Simulation summary

With LDA, we obtain for CoPtCu (P3m1, #156) a theoretical band gap Eg of 0.0 eV.